According to DFT-PBEsol, interstitial Cl at the 1/2⟨111⟩ screw dislocation in wolfram (Im-3m) (1/2⟨111⟩ dislocation, line along ⟨111⟩, one defect every 8.2 Å along the dislocation) has a distance from Cl to its nearest atom (in the bulk) of 2.13 Å and a Löwdin charge of Cl (in the bulk) of 0.62 e.